Al3B2Sb5 [I-4m2] by hybrid DFT (HSE06) => electron band mass 0.28 m0
gamma-PbGe4O9, +1.2% uniaxial strain along [100] by DFT (PBEsol) => electron band mass 1.36 m0
montroydite (HgO) [Pnma], +0.75% uniaxial strain along [100] by r²SCAN+D3(BJ) => electron band mass 1.23 m0
NaTl2TaSe4 [I-42m] by GAM => electron band mass 0.61 m0
C18H10S4 [P-1], at 2 GPa by SCC-DFTB+LJ (tight binding) => electron band mass 1.44 m0
Li4Nb4SO7 [Cm], +0.75% biaxial strain in the (001) plane by BEEF-vdW => electron band mass 2.49 m0
Li2Lu2Pd2PbSi [R3m] by DFT (PBEsol) => electron band mass 0.38 m0
BaFCl [P4/nmm] by WC => electron band mass 0.54 m0
CSe2 [P42/mnm] by r²SCAN+rVV10 (remark: doubtful) => electron band mass 1.10 m0
C10H8N2S [P-1], at 3 GPa by DFT (LDA) => electron band mass 2.48 m0
Na2Al2SeS3 [C2] by AK13 => electron band mass 0.90 m0
CsScS2 [R-3m] by DFT (r2SCAN) => electron band mass 0.54 m0